First-principles data

Co<sub>2</sub>(AsO<sub>4</sub>)Cl (P2<sub>1</sub>/m) by r²SCAN+U -> electron density of states mass 29 m_e, effective density of conduction states at 300 K 4e+21 per cm³, distance to the next conduction band of its spin 0.00 eV, hole mass 5.7 m_e, hole density of states mass 12 m_e, effective density of valence states at 300 K 1e+21 per cm³
Ba<sub>2</sub>SrBN<sub>3</sub> (P4/mmm) by r2SCAN meta-GGA -> electron density of states mass 0.53 m_e, effective density of conduction states at 300 K 9.8e+18 per cm³, distance to the next conduction band 0.64 eV, hole mass 0.79 m_e, hole density of states mass 1.7 m_e, effective density of valence states at 300 K 5.5e+19 per cm³